Ga7Te10 (space group R32)
functional: r2SCAN with spin-orbit coupling
r2SCAN spin splitting at the valence band maximum: 13 meV
VBM k-linear spin-splitting strength (r2SCAN+SOC): 0.14 eV Å
Rashba-like share of the spin pattern at the top of the valence band (r2SCAN meta-GGA): 0.00 %
r2SCAN share of the spin texture along one axis near the VBM: 40 %
overall weight of one spin axis in the VB-edge spin texture with the r2SCAN meta-GGA: 36 %

Mg4PtAl3Cr4S16 (space group P2/m)
functional: HSE06
ΔE_f: -1.2 eV/atom

Zr2Co2Ga (space group P4/mbm)
functional: r2SCAN
current spin polarization P (majority minus minority): 0.00 %
ħω_p (minimum over directions): 2.42 eV
largest principal value of the plasma frequency tensor: 3.37 eV
electron mean free path–resistivity product λρ_0: 18.5 10⁻¹⁶ Ω m²
resistivity–mean free path product along the most favorable axis: 14.5 10⁻¹⁶ Ω m²
ρ_0λ along the worst transport axis: 21.5 10⁻¹⁶ Ω m²

La3Fe5O12 (space group Ia-3d), (110) surface, on: anion
functional: r2SCAN+U
adsorption energy of atomic hydrogen on a surface anion: -1.52 eV

Cu4Ag3 (space group I4/mmm)
functional: r2SCAN
ΔE_f: 0.1 eV/atom

Hf2GaC (space group P63/mmc)
functional: PBEsol
incompressibility: 150 GPa

B2 ScRu (space group Pm-3m)
functional: r2SCAN+rVV10
net spin moment: 0.0 Bohr magnetons per atom

Y4Cu4W7TeO32 (space group P1)
functional: HSE06
ΔE_f: -2.2 eV/atom

Ca2CrO4 (space group Pnma), (100) surface, on: anion
functional: r2SCAN+U
adsorption energy of atomic hydrogen on a surface anion: 0.28 eV

HfZr4C5 (space group R-3m)
functional: r2SCAN
net spin moment: 0.0 Bohr magnetons per atom

L12 Ni3Al
functional: r2SCAN
ΔE_f: -0.4 eV/atom
experiment: formation enthalpy = -150.8 kJ/mol (α')

Ag2CdSiSe2S2 (space group C2)
functional: HSE06
net spin moment: 0.0 Bohr magnetons per atom